Simulation summary

r2SCAN + defect scattering theory run on TiSi2 (Cmcm), F on Ti's site (remark: not checked against measurements; a host atom left its site as it relaxed) finished: residual resistivity in the dilute limit (averaged over directions) = 97.0 μΩ cm per at.%, residual resistivity in the dilute limit (along a) = 77.0 μΩ cm per at.%, residual resistivity in the dilute limit (along b) = 164 μΩ cm per at.%, residual resistivity in the dilute limit (along c) = 50.4 μΩ cm per at.%